- VSn₂TaSe₈ [P2/m, no. 10], substitutional tellurium impurity at the selenium site (Te_Se) (next to 1 Sn and 2 Ta), substituted fraction x = 1/16: r2SCAN+D3(BJ) mean density of states in a window of roughly ±0.4 eV centred on E_F 0.403 states/eV per atom
- Rb₂PdAgF₆ [I4/mmm, no. 139], neutral vacancy on the fluorine sublattice (V_F) (site 1 of 2), calculated in a cell of 30 atoms: HSE03 (remark: doubtful: the run may have ended in a false, metastable or unconverged electronic or spin state) mean density of states in a window of roughly ±0.4 eV centred on E_F 0.161 states/eV per atom
- TiCo₂Al₂ [I4/mmm, no. 139]: AM05 mean density of states in a window of roughly ±0.4 eV centred on E_F 0.954 states/eV per atom, spin polarization near E_F -29.93 %, largest on-site spin moment 1.272 μB
- Ta2V2C3 [P-1], Zr substituting for Ta, 1 in 10: r2SCAN+SOC mean density of states in a window of roughly ±0.4 eV centred on E_F 0.475 states/eV per atom
- PuGe₃ [Pm3̄m, no. 221], substitutional silicon impurity at the germanium site (Si_Ge), doped with 8.33% silicon: r2SCAN (remark: not the ground state) mean density of states in a window of roughly ±0.4 eV centred on E_F 0.899 states/eV per atom, spin polarization near E_F 46.19 %, net μ_spin per cell 19.91 μB, largest on-site spin moment 4.910 μB
- BaIn₂Sb [P4mm, no. 99], substitutional germanium impurity at the indium site (Ge_In), substituted fraction x = 1/16: r2SCAN+SOC mean density of states in a window of roughly ±0.4 eV centred on E_F 0.304 states/eV per atom
- ordered Sr₀.₅Ca₀.₅Ga₂ [F4̄3m, no. 216], neutral strontium on the calcium site (Sr_Ca), calculated in a cell of 48 atoms: optB88-vdW (remark: doubtful) mean density of states in a window of roughly ±0.4 eV centred on E_F 0.546 states/eV per atom
- TiHf₂NbO₈ [Cmmm, no. 65]: optB88-vdW mean density of states in a window of roughly ±0.4 eV centred on E_F 0.353 states/eV per atom, spin polarization near E_F 47.72 %, largest on-site spin moment 0.665 μB
- Pd₃NiSe₄ [P4₂/m, no. 84]: r2SCAN+rVV10 (remark: doubtful: the average over energy may be far from the value at the Fermi level itself, and can even change the other way) mean density of states in a window of roughly ±0.4 eV centred on E_F 0.510 states/eV per atom
- Nb5W2 [I4/mmm], neutral Nb vacancy (site 1 of 3), 35-atom cell: r2SCAN+SOC mean density of states in a window of roughly ±0.4 eV centred on E_F 0.947 states/eV per atom
- Au₂Ag₈In [C2/m, no. 12]: HISS mean density of states in a window of roughly ±0.4 eV centred on E_F 0.219 states/eV per atom
- Pt₆PdSn [P4/mmm, no. 123]: PBEsol mean density of states in a window of roughly ±0.4 eV centred on E_F 0.995 states/eV per atom
- Sc₈CAs₃S₃ [R3̄m, no. 166], substitutional germanium impurity at the arsenic site (Ge_As), substituted fraction x = 1/6: PBEsol mean density of states in a window of roughly ±0.4 eV centred on E_F 0.517 states/eV per atom
- Hf3Co2Zn3 [P31m], Fe substituting for Co, 1 in 6: LDA mean density of states in a window of roughly ±0.4 eV centred on E_F 0.687 states/eV per atom
- KNa₂NiO₂ [I4/mmm, no. 139], neutral vacancy on the nickel sublattice (V_Ni), calculated in a cell of 30 atoms: LDA mean density of states in a window of roughly ±0.4 eV centred on E_F 0.377 states/eV per atom, spin polarization near E_F -94.70 %, net μ_spin per cell 5.001 μB, largest on-site spin moment 0.844 μB
- Li₃Tl [Fm3̄m, no. 225], substitutional tin impurity at the thallium site (Sn_Tl), substituted fraction x = 1/8: PBEsol mean density of states in a window of roughly ±0.4 eV centred on E_F 0.377 states/eV per atom
- Ti₄CoGe₃ [I4/mcm, no. 140]: HSE06 mean density of states in a window of roughly ±0.4 eV centred on E_F 0.558 states/eV per atom
- CaAg₃Ga₃ [P2₁/m, no. 11]: mBEEF mean density of states in a window of roughly ±0.4 eV centred on E_F 0.352 states/eV per atom
- Y₃TaPt₁₂ [P4/mmm, no. 123], neutral platinum on the yttrium site (Pt_Y) (site 2 of 2), calculated in a cell of 32 atoms: LDA mean density of states in a window of roughly ±0.4 eV centred on E_F 0.644 states/eV per atom
- MgY3Cu8 [Cm], Pd substituting for Cu (site 3 of 4), 1 in 24: HISS mean density of states in a window of roughly ±0.4 eV centred on E_F 0.451 states/eV per atom
- BaPt₃Cu₂ [P6/mmm, no. 191], neutral interstitial hydrogen (Hᵢ), calculated in a cell of 36 atoms: HSE06 mean density of states in a window of roughly ±0.4 eV centred on E_F 0.228 states/eV per atom
- MgIn₁₂Sn₃ [P4/mmm, no. 123]: r2SCAN mean density of states in a window of roughly ±0.4 eV centred on E_F 0.411 states/eV per atom
- Ti₂NbRh₃ [P4/mmm, no. 123], neutral rhodium on the titanium site (Rh_Ti), calculated in a cell of 24 atoms: PBEsol mean density of states in a window of roughly ±0.4 eV centred on E_F 0.855 states/eV per atom
- Y₃MnAl₃Si₂ [P6̄2m, no. 189]: r2SCAN (remark: not the ground state) mean density of states in a window of roughly ±0.4 eV centred on E_F 0.439 states/eV per atom, spin polarization near E_F -18.76 %, largest on-site spin moment 3.137 μB
- ordered PtS₀.₂SeTe₀.₈ [P3m1, no. 156], substitutional arsenic impurity at the selenium site (As_Se) (site 4 of 5), substituted fraction x = 1/15: r2SCAN+D3(BJ) mean density of states in a window of roughly ±0.4 eV centred on E_F 0.309 states/eV per atom
- 211 MAX phase Ta₂AlC, substitutional hafnium impurity at the tantalum site (Hf_Ta), substituted fraction x = 1/16: optB86b-vdW mean density of states in a window of roughly ±0.4 eV centred on E_F 0.311 states/eV per atom
- La₃Sn₄Bi [I4/mcm, no. 140]: r2SCAN+rVV10 mean density of states in a window of roughly ±0.4 eV centred on E_F 0.531 states/eV per atom
- Si₈CGe₇ [Pm, no. 6], substitutional tin impurity at the silicon site (Sn_Si) (site 3 of 8), substituted fraction x = 1/16: GFN1-xTB (tight binding) mean density of states in a window of roughly ±0.4 eV centred on E_F 0.135 states/eV per atom
- Heusler FeCo2Ge [Fm-3m], Ag substituting for Co, 1 in 16: PBEsol mean density of states in a window of roughly ±0.4 eV centred on E_F 1.042 states/eV per atom, spin polarization near E_F -63.44 %, net μ_spin per cell 41.87 μB, largest on-site spin moment 2.815 μB
- ZrFeNi₄ [F4̄3m, no. 216], substitutional platinum impurity at the nickel site (Pt_Ni), substituted fraction x = 1/16: SOGGA mean density of states in a window of roughly ±0.4 eV centred on E_F 1.122 states/eV per atom, spin polarization near E_F -56.80 %, net μ_spin per cell 15.04 μB, largest on-site spin moment 2.858 μB
- MnCo₂Al [P4/mmm, no. 123], neutral vacancy on the cobalt sublattice (V_Co), calculated in a cell of 32 atoms: r2SCAN mean density of states in a window of roughly ±0.4 eV centred on E_F 0.616 states/eV per atom, spin polarization near E_F 10.94 %, net μ_spin per cell 35.8 μB, largest on-site spin moment 3.291 μB
- Ca₂Pt₃AuGe₄ [P4̄m2, no. 115]: LDA mean density of states in a window of roughly ±0.4 eV centred on E_F 0.432 states/eV per atom